DFT results

Formula  Case  Method  Remark  Result
a-Ga₂O₃  Ga atom (neighbours O at 1.81, 1.86, 1.87 and 1.89 Å; nearest metal Ga at 2.93 Å; 4.45 Å from the defect) at an O vacancy (charge +1; the missing O was bonded to 3 Ga; nearest metals Ga at 1.7 Å, Ga at 1.7 Å, Ga at 2.5 Å, Ga at 3.1 Å and Ga at 3.1 Å)  HSE06 on r2SCAN geometries  not checked against measurements; a learned potential made the glass; this method's Ga and In couplings were 30 to 70% too small in two measured radicals; the isotropic part lacks core polarization; this form is never the stable one in HSE06  ⁶⁹Ga Fermi-contact hyperfine constant 45.1 MHz; principal value of A(⁶⁹Ga) with the smallest magnitude 43.7 MHz; intermediate-magnitude principal value of the ⁶⁹Ga hyperfine tensor 43.9 MHz; largest-magnitude principal component of the gallium-69 hyperfine interaction 47.6 MHz
zircon-type HfSiO₄  P interstitial defect (Pᵢ)  r2SCAN with HSE06 band edges  a lower state may be missing  no-phonon line energy for electron trapping by the defect in charge state +2 3.80 eV; relaxation energy for electron capture in charge state +2 1.29 eV; average phonon energy for electron capture in charge state +2 77 meV; Huang–Rhys factor (lower bound) for electron capture in the +2 charge state 16.9; classical barrier for nonradiative electron capture in the +2 charge state 1.23 eV; PL FWHM (300 K, electron capture, initial charge +2) 0.78 eV